Calculated properties

At the transition-state theory on r2SCAN+rVV10 level, the reaction Si-CH3 + CH3OH → Si-OCH3 + CH4 of one molecule with one Si-CH3 bond in amorphous hydrogenated silicon carbide (a-SiC:H) containing 42 at.% hydrogen (Si₄₀C₄₄H₆₀ model) (one Si–C bond (1.85 Å, chosen for a low saddle-point energy), Si under attack 4-fold coordinated by C, leaving C shared by 3 H and 1 Si at 105°, 111° and 116° to the bond) (remark: not checked against measurements; the glass is a bond-switching model; no tunnelling or back reaction) shows a log10 of the prefactor in s⁻¹ (including the zero-point term, 900 °C) of 13.4. At the transition-state theory on r2SCAN+rVV10 level, the reaction Si-Si + H2 → Si-H + H-Si of one molecule with one Si-Si bond in Si-rich a-SiN:H with 13 at.% H (Si₅₂N₅₆H₁₆ model) (local geometry of one site picked for a low-lying saddle point: 2.26 Å bond from the attacked Si (bound to 3 N, 1 Si) to the leaving Si (bound to 3 N, 1 Si, angles to the bond 96°, 109° and 122°)) (remark: not checked against measurements; the glass is a bond-switching model; a higher saddle may lie on the way; no tunnelling or back reaction) shows a log10 of the prefactor in s⁻¹ (including the zero-point term, 25 °C) of 9.8, a log10 of the rate constant in s⁻¹ (once the molecule is beside the bond, 400 °C) of -5.0, a log10 of the rate per bond in s⁻¹ (in equilibrium with the gas at 1 bar, 400 °C) of -7.5, a log10 of the prefactor in s⁻¹ (including the zero-point term, 400 °C) of 9.8, a log10 of the rate constant in s⁻¹ (once the molecule is beside the bond, 900 °C) of 1.2 and a log10 of the rate per bond in s⁻¹ (in equilibrium with the gas at 1 bar, 900 °C) of -1.5. At the transition-state theory on r2SCAN+rVV10 level, the reaction Si-O + CH3OH → Si-OCH3 + H-O of one molecule with one Si-O bond in amorphous organosilica (SiCOH) with a quarter of its siloxane linkages replaced by Si-CH₂-Si (represented by Si₃₂C₁₆O₄₈H₃₂) (attack on the Si of an SiO4 unit at one 1.63 Å bond chosen for a low saddle point, leaving O shared by 2 Si with a bridging angle of 134°) (remark: not checked against measurements; the glass is a bond-switching model; no tunnelling or back reaction) shows a log10 of the prefactor in s⁻¹ (including the zero-point term, 25 °C) of 13.1, a log10 of the rate constant in s⁻¹ (once the molecule is beside the bond, 400 °C) of 2.0, a log10 of the rate per bond in s⁻¹ (in equilibrium with the gas at 1 bar, 400 °C) of -1.9, a log10 of the prefactor in s⁻¹ (including the zero-point term, 400 °C) of 12.2, a log10 of the rate constant in s⁻¹ (once the molecule is beside the bond, 900 °C) of 6.1 and a log10 of the rate per bond in s⁻¹ (in equilibrium with the gas at 1 bar, 900 °C) of 0.8. According to transition-state theory on r2SCAN+rVV10, the reaction Ge-Ge + HCl → Ge-Cl + H-Ge of one molecule with one Ge-Ge bond in amorphous GeSe (at one 2.52 Å bond picked as typical, with the attacked Ge bonded to 4 Ge, and the leaving Ge to 2 Se and 2 Ge at angles of 85°, 114° and 120° to the bond) (remark: not checked against measurements; a learned potential made the glass; other bonds change too; no tunnelling or back reaction) has a log10 of the prefactor in s⁻¹ (including the zero-point term, 25 °C) of 14.4, a log10 of the rate constant in s⁻¹ (once the molecule is beside the bond, 400 °C) of 3.7, a log10 of the rate per bond in s⁻¹ (in equilibrium with the gas at 1 bar, 400 °C) of -8.2, a log10 of the prefactor in s⁻¹ (including the zero-point term, 400 °C) of 13.7, a log10 of the rate constant in s⁻¹ (once the molecule is beside the bond, 900 °C) of 7.8 and a log10 of the rate per bond in s⁻¹ (in equilibrium with the gas at 1 bar, 900 °C) of -2.1.